DFT results

A Si interstitial (Si_i) in α-quartz SiO2 (spin state with total moment 0 μB for defect charge +2 and 1 μB for defect charge +1, metastable form of the defect at charge +2) was studied in hybrid DFT (HSE06) (remark: one vibration describes it poorly; such values missed their lab check), where its Huang–Rhys factor in charge state +2, starting from the geometry of charge state +1 equals 63, its accepting-mode phonon energy ħΩ for charge state +2, along the +2/+1 configuration coordinate equals 34 meV, its Huang–Rhys factor in charge state +1, starting from the geometry of charge state +2 equals 110, its accepting-mode phonon energy ħΩ for charge state +1, along the +2/+1 configuration coordinate equals 20 meV, its FWHM at 0 K of the luminescence from electron capture by a centre of charge +2 equals 0.55 eV and its spectral width of the emission at T = 0 K (h⁺ capture, initial q = +1) equals 0.54 eV. A substitutional P impurity at the O site (P_O) in InGaZnO4 in P2/m (ordered cation arrangement, O site bonded to 3 In and 1 Zn at 2.12 Å on average, net magnetization 1 μB (q = +4), 0 μB (q = +3)) was studied in DFT (r2SCAN) (remark: it has rearranged away from the named sites; one charge is never the lowest (negative U); an unsure charge correction; one vibration describes it poorly; such values missed their lab check), where its Huang–Rhys factor in charge state +4, starting from the geometry of charge state +3 equals 48, its accepting-mode phonon energy ħΩ for charge state +4, along the +4/+3 configuration coordinate equals 19 meV and its accepting-mode phonon energy ħΩ for charge state +3, along the +4/+3 configuration coordinate equals 20 meV. A substitutional N impurity at the O site (N_O) in monoclinic HfO2 in P21/c (at the O site with 3 Hf neighbors (average distance 2.08 Å), spin moment 0 μB in the +1 charge state and 1 μB in the 0 charge state) was studied in HISS (remark: one charge is never the lowest (negative U); a lower electronic state was found; one vibration describes it poorly; such values missed their lab check), where its Huang–Rhys factor in charge state +1, starting from the geometry of charge state 0 equals 34, its accepting-mode phonon energy ħΩ for charge state +1, along the +1/0 configuration coordinate equals 73 meV and its accepting-mode phonon energy ħΩ for charge state 0, along the +1/0 configuration coordinate equals 38 meV. As on O's site in beta-Ga2O3 in C2/m (on the O site with 4 Ga neighbours at a mean 2.01 Å, net spin 1 μB at charge +4 and 0 μB at charge +3) was studied in DFT (r2SCAN) (remark: it has rearranged away from the named sites; one charge is never the lowest (negative U); an unsure charge correction; one vibration describes it poorly; such values missed their lab check), where its Huang–Rhys factor in charge state +4, starting from the geometry of charge state +3 equals 48, its accepting-mode phonon energy ħΩ for charge state +4, along the +4/+3 configuration coordinate equals 26 meV, its Huang–Rhys factor in charge state +3, starting from the geometry of charge state +4 equals 53, its accepting-mode phonon energy ħΩ for charge state +3, along the +4/+3 configuration coordinate equals 22 meV and its FWHM at 0 K of the luminescence from electron capture by a centre of charge +4 equals 0.40 eV. Within DD-r2SCAN, Ti at an interstitial site (Ti_i) in GaN (μ_tot(q = +3) = 1 μB, μ_tot(q = +2) = 2 μB) (remark: one vibration describes it poorly; such values missed their lab check) is found to have a Huang–Rhys factor in charge state +3, starting from the geometry of charge state +2 of 37, an accepting-mode phonon energy ħΩ for charge state +3, along the +3/+2 configuration coordinate of 20 meV, a Huang–Rhys factor in charge state +2, starting from the geometry of charge state +3 of 48, an accepting-mode phonon energy ħΩ for charge state +2, along the +3/+2 configuration coordinate of 20 meV, a FWHM at 0 K of the luminescence from electron capture by a centre of charge +3 of 0.34 eV and a spectral width of the emission at T = 0 K (h⁺ capture, initial q = +2) of 0.29 eV. Within hybrid DFT (HSE06), H at an interstitial site neighboring a substitutional P impurity at the Si site (H_i–P_Si) in 4H-SiC (Si_h site, net magnetic moment 0 μB at q = +2 and 1 μB at q = +1, not the lowest-energy form but a metastable one at q = +2) (remark: one charge is never the lowest (negative U); the pair isn't bound at some charges; one vibration describes it poorly; from an extrapolated curve; such values missed their lab check) is found to have a Huang–Rhys factor in charge state +1, starting from the geometry of charge state +2 of 15. A substitutional Os impurity at the Al site (Os_Al) in corundum (Al2O3) (μ_tot(q = -2) = 1 μB, μ_tot(q = -3) = 0 μB) was studied in hybrid DFT (HSE06) (remark: one charge is never the lowest (negative U); one vibration describes it poorly; such values missed their lab check), where its Huang–Rhys factor in charge state -2, starting from the geometry of charge state -3 equals 64, its accepting-mode phonon energy ħΩ for charge state -2, along the -2/-3 configuration coordinate equals 38 meV and its accepting-mode phonon energy ħΩ for charge state -3, along the -2/-3 configuration coordinate equals 47 meV. A substitutional Zn impurity at the Si site (Zn_Si) in beta-Si3N4 (μ_tot(q = +1) = 1 μB, μ_tot(q = 0) = 2 μB) was studied in DD-r2SCAN (remark: the spin is unsure; a lower electronic state was found; one vibration describes it poorly; from an extrapolated curve; such values missed their lab check), where its Huang–Rhys factor in charge state +1, starting from the geometry of charge state 0 equals 15. Within HISS, a substitutional Cr impurity at the Zr site (Cr_Zr) in monoclinic ZrO2 in P21/c (μ_tot(q = -1) = 3 μB, μ_tot(q = -2) = 4 μB) (remark: one vibration describes it poorly; such values missed their lab check) is found to have a Huang–Rhys factor in charge state -1, starting from the geometry of charge state -2 of 55, an accepting-mode phonon energy ħΩ for charge state -1, along the -1/-2 configuration coordinate of 37 meV, a Huang–Rhys factor in charge state -2, starting from the geometry of charge state -1 of 58 and an accepting-mode phonon energy ħΩ for charge state -2, along the -1/-2 configuration coordinate of 22 meV. Within DD-r2SCAN, a Ge interstitial (Ge_i) in Ge (μ_tot(q = +2) = 0 μB, μ_tot(q = +1) = 1 μB) (remark: one charge is never the lowest (negative U); one vibration describes it poorly; from an extrapolated curve; such values missed their lab check) is found to have a Huang–Rhys factor in charge state +1, starting from the geometry of charge state +2 of 40. Ge at an interstitial site (Ge_i) in Si (spin state with total moment 1 μB for defect charge +1 and 0 μB for defect charge 0, metastable form of the defect at charge 0) was studied in HISS (remark: one charge is never the lowest (negative U); one vibration describes it poorly; such values missed their lab check), where its Huang–Rhys factor in charge state +1, starting from the geometry of charge state 0 equals 39, its accepting-mode phonon energy ħΩ for charge state +1, along the +1/0 configuration coordinate equals 13 meV, its Huang–Rhys factor in charge state 0, starting from the geometry of charge state +1 equals 29, its accepting-mode phonon energy ħΩ for charge state 0, along the +1/0 configuration coordinate equals 8 meV and its FWHM at 0 K of the luminescence from electron capture by a centre of charge +1 equals 0.07 eV. N on Al's site in wurtzite AlN in P63mc (net spin 1 μB at charge +1 and 0 μB at charge 0) was studied in DFT (r2SCAN) (remark: one vibration describes it poorly; such values missed their lab check), where its Huang–Rhys factor in charge state +1, starting from the geometry of charge state 0 equals 23, its accepting-mode phonon energy ħΩ for charge state +1, along the +1/0 configuration coordinate equals 59 meV, its Huang–Rhys factor in charge state 0, starting from the geometry of charge state +1 equals 12 and its accepting-mode phonon energy ħΩ for charge state 0, along the +1/0 configuration coordinate equals 67 meV. A Hf vacancy (V_Hf) in zircon-type HfSiO4 (μ_tot(q = -2) = 0 μB, μ_tot(q = -3) = 1 μB) was studied in hybrid DFT (HSE06) (remark: a lower electronic state was found; one charge is never the lowest (negative U); one vibration describes it poorly; such values missed their lab check), where its Huang–Rhys factor in charge state -2, starting from the geometry of charge state -3 equals 27, its accepting-mode phonon energy ħΩ for charge state -2, along the -2/-3 configuration coordinate equals 96 meV, its Huang–Rhys factor in charge state -3, starting from the geometry of charge state -2 equals 140 and its accepting-mode phonon energy ħΩ for charge state -3, along the -2/-3 configuration coordinate equals 32 meV. Within hybrid DFT (HSE06), a substitutional P impurity at the O site (P_O) in bixbyite In2O3 in Ia-3 (μ_tot(q = +4) = 1 μB, μ_tot(q = +3) = 0 μB) (remark: it has rearranged away from the named sites; one charge is never the lowest (negative U); one vibration describes it poorly; such values missed their lab check) is found to have a Huang–Rhys factor in charge state +4, starting from the geometry of charge state +3 of 48, an accepting-mode phonon energy ħΩ for charge state +4, along the +4/+3 configuration coordinate of 20 meV, a Huang–Rhys factor in charge state +3, starting from the geometry of charge state +4 of 42, an accepting-mode phonon energy ħΩ for charge state +3, along the +4/+3 configuration coordinate of 14 meV and a FWHM at 0 K of the luminescence from electron capture by a centre of charge +4 of 0.31 eV.